Calculated properties

Task: estimate the r²SCAN+rVV10 result for NaReO2F4 (space group P-42_1m).
Answer: calculated bandgap in the monolayer limit 3.79 eV and calculated SOC-included band gap Eg of the monolayer 3.70 eV

Q: What does HSE06 hybrid DFT give for ZnN2H4Te (space group P21)?
A: The calculated bandgap in the monolayer limit is 2.61 eV.

Q: What does r²SCAN+rVV10 give for CdCl2 (space group P-3m1)?
A: The calculated bandgap in the monolayer limit is 4.69 eV.

Q: What does HSE06 hybrid DFT give for Pd2TeSe6 (space group P-31m)?
A: The calculated bandgap in the monolayer limit is 0.69 eV.

Task: estimate the HSE06 hybrid DFT result for TlNpBr4 (space group C2/c).
Answer: calculated bandgap in the monolayer limit 3.16 eV

Task: estimate the HSE06 hybrid DFT result for FeC6N2H4Br2 (space group Pmc2_1).
Answer: calculated bandgap in the monolayer limit 1.89 eV

Task: estimate the HSE06 hybrid DFT result for AgHI2 (space group Pccm).
Answer: calculated bandgap in the monolayer limit 4.14 eV

Task: estimate the HSE06 hybrid DFT result for Cu3Zn(OH)6Cl2 (space group P-3m1).
Answer: calculated bandgap in the monolayer limit 3.50 eV

Task: estimate the r²SCAN+rVV10 result for Al2Si2O5(OH)4 (space group Cc).
Answer: calculated bandgap in the monolayer limit 5.11 eV and calculated lowest single-layer direct bandgap 5.22 eV

Task: estimate the r²SCAN+U+rVV10 result for Mn5(TeO3)4Cl2 (space group P2_1/c).
Answer: calculated bandgap in the monolayer limit 2.85 eV, calculated smallest vertical gap between same-spin bands of the free-standing layer 2.88 eV and calculated SOC-included band gap Eg of the monolayer 2.83 eV

Task: estimate the r²SCAN+rVV10 result for ScUS4 (space group C2/m).
Answer: calculated bandgap in the monolayer limit 1.10 eV and calculated SOC-included band gap Eg of the monolayer 0.86 eV

Q: What does HSE06 hybrid DFT give for C11H9CeN2O7 (space group P-1)?
A: The calculated bandgap in the monolayer limit is 3.18 eV.

Task: estimate the HSE06 hybrid DFT result for NiRe2O8 (space group C2/m).
Answer: calculated bandgap in the monolayer limit 4.69 eV

Q: What does HSE06 hybrid DFT give for Ca3Fe2O5Br2 (space group I4/mmm)?
A: The calculated bandgap in the monolayer limit is 3.69 eV.

Q: What does HSE06 hybrid DFT give for AlAsO3 (space group R-3)?
A: The calculated bandgap in the monolayer limit is 6.01 eV.

Task: estimate the r²SCAN+rVV10 result for BaMnC (space group P4/nmm).
Answer: calculated bandgap in the monolayer limit 0.00 eV

Q: What does HSE06 hybrid DFT give for KPuBr4 (space group C2/m)?
A: The calculated bandgap in the monolayer limit is 3.10 eV.

Task: estimate the HSE06 hybrid DFT result for Pb2HgO2I2 (space group C2/m).
Answer: calculated bandgap in the monolayer limit 3.24 eV

Q: What does HSE06 hybrid DFT give for AgRuF7 (space group P2_1/c)?
A: The calculated bandgap in the monolayer limit is 2.67 eV.

Q: What does HSE06 hybrid DFT give for ZrGeF6 (space group P2/c)?
A: The calculated bandgap in the monolayer limit is 6.18 eV.

Task: estimate the HSE06 hybrid DFT result for FeSe (space group P2/c).
Answer: calculated bandgap in the monolayer limit 1.04 eV

Task: estimate the r²SCAN+rVV10 result for Ca(AsF6)2 (space group P-4m2).
Answer: calculated bandgap in the monolayer limit 6.67 eV and calculated lowest single-layer direct bandgap 6.70 eV

Task: estimate the HSE06 hybrid DFT result for Li2SeBr6 (space group P-31m).
Answer: calculated bandgap in the monolayer limit 3.37 eV

Task: estimate the HSE06 hybrid DFT result for Mn(CO3)(SO4) (space group P2_1/m).
Answer: calculated bandgap in the monolayer limit 1.69 eV